DFT results

SnGe (tin germanide) [I-4m2, No. 119] (2 GPa) was studied in LDA, where its DOS within ~0.2 eV of EF equals 0.407 states/eV per atom and its Fermi-surface average of vF equals 13.05 10⁵ m/s. In2Ga2N3Sb [P3m1] was studied in PBE, where its DOS within ~0.2 eV of EF equals 0.167 states/eV per atom. Within r2SCAN, Sn4ZnSe5 (tin zinc selenide) [I4/mmm, No. 139] (3 GPa) is found to have a DOS within ~0.2 eV of EF of 0.082 states/eV per atom. TaSi2 [P6/mmm] was studied in r2SCAN (remark: doubtful), where its DOS within ~0.2 eV of EF equals 0.378 states/eV per atom and its Fermi-surface average of vF equals 9.518 10⁵ m/s. Within PBE, TaNb3C2N2 [I4/mmm] (-1.5% biaxial strain in the (001) plane) is found to have a DOS within ~0.2 eV of EF of 0.399 states/eV per atom. Ta2Cl (tantalum chloride) [C2/m, No. 12] was studied in LDA, where its DOS within ~0.2 eV of EF equals 0.669 states/eV per atom and its Fermi-surface average of vF equals 4.093 10⁵ m/s. Ge2C [Imm2] was studied in r2SCAN, where its DOS within ~0.2 eV of EF equals 0.033 states/eV per atom. intermetallic PdAu [R-3m, No. 166] was studied in r2SCAN (remark: doubtful), where its DOS within ~0.2 eV of EF equals 0.571 states/eV per atom.